Computed values

LAK on r2SCAN geometries predicts that an H atom (neighbours Zn at 1.65 Å (which has 3 O), Zn at 1.95 Å (5 O); nearest O at 2.69 and 2.78 Å) at an O vacancy holding one H (charge 0; as H on metal; the missing O was bonded to 1 In, 1 Ga and 1 Zn; nearest metals Ga at 2.0 Å, In at 2.0 Å, Zn at 2.1 Å, Zn at 2.8 Å and Ga at 3.0 Å) in amorphous InGaZnO4 quenched at 3 K/ps (remark: not checked against measurements; a learned potential made the glass; it may ionize in a larger cell; this form is never the stable one in HSE06) has an isotropic ¹H HFCC of 147 MHz, a principal ¹H hyperfine coupling constant of least magnitude of 144 MHz, a ¹H hyperfine coupling tensor principal component (intermediate in magnitude) of 145 MHz and a largest-magnitude eigenvalue of the ¹H hyperfine matrix of 152 MHz.

transition-state theory on r2SCAN+rVV10 gives the reaction [C2H3O2]* + Mo(CO)6 → [C2H3O2]Mo(CO)5* + CO at a full inhibitor layer of acetic acid (bound by AcOH + OH* → C2H3O2* + H2O; 3.4 per nm²) on a-SiO2 with a surface OH coverage of 4.1 per nm² (1.45 nm² cell, gas at 10 Pa) (remark: not checked against measurements; from a constrained structure, not a true saddle; one patch of a glass that a learned potential made; the slab has a lower form; with estimated vibrations) a log10(net TOF / s⁻¹) at 150 °C, without competing reactions of -9.1, a log10(net TOF / s⁻¹) at 250 °C, without competing reactions of -7.4 and a log10(net TOF / s⁻¹) at 350 °C, without competing reactions of -6.2.